r²SCAN+U predicts that CaMnF₅ (C2/c) has a computed band gap of 2.05 eV.